Computed values

Q: What does ωB97M-V (Psi4, def2-TZVPD, basis: jun-cc-pV(T+d)Z) give for the insertion of SiF(OH) into the H$_3$Si–GeH$_3$ bond?
A: The singlet-triplet energy difference of the attacking reactant is 320.77 kJ/mol.